- PtIrGeSi3 in Cm, #8: PET-OMat-S (machine-learned potential) volume 17 Å3/atom
- YRuSi in Pnma, (010) surface, 6.4 Å film: BEEF-vdW electronic density of states near the Fermi level (within about 0.2 eV) 0.795 states/eV per atom